DFT results

According to r2SCAN meta-GGA, BaBi3 [Pm-3m] has a mass per unit volume of 9.31 g cm⁻³, an energy relative to competing phases of 74 meV/atom, an atomisation energy per atom of 2.74 eV per atom and a N(EF) of 0.52 per eV per atom. According to DD-r²SCANH with spin-orbit coupling, Ag1 Au1 Ga1 In1 O4 [P2_1/m] has a theoretical electronic band gap of 1.70 eV. According to r2SCAN meta-GGA, Ta3VSb12O32 [P1] has an enthalpy of formation of -1.91 eV per atom. At the r²SCANh level, Ca4 O5 Zn1 [I4] shows an electronic part of the relative permittivity (εel) of 3.60, a lowest optical phonon frequency at Γ of 106 cm⁻¹ and an ω_max(Γ) with LO–TO splitting of 590 cm⁻¹. At the the study of a defect (r²SCAN, against HSE06's band edges) level, P on S's site in Cu2ZrSiS5 [C2] shows an E_f(defect) at EF = (EV + EC)/2 for the most favorable chemical potentials of 0.91 eV. According to r2SCAN meta-GGA, Ni8Zn3GeSi12 [P1] has a net spin moment of 0.00 μB per atom. According to r2SCAN meta-GGA, MgTiGe3O9 [R-3] has an average volume per atom of 9.6 Å3/atom. At the r²SCAN+rVV10 level, Ge1 Sc1 Se3 [P-31m] shows an average volume per atom of 25.0 Å3/atom.